| Crystal | Symmetry | Method | Total magnetic moment per atom [Bohr magnetons per atom] |
|---|---|---|---|
| löllingite-type ruthenium diarsenide | - | r²SCAN | 0.00 |
| triclinic Rb4TlZr7Ti4Nb7O42 | P1 | HSE | 0.00 |
| tetragonal YPt2CdBi2 | I-42d | r2SCAN+rVV10 | 0.00 |
| monoclinic Cu3CoAl2O6 | C2/m | r²SCAN | 0.00 |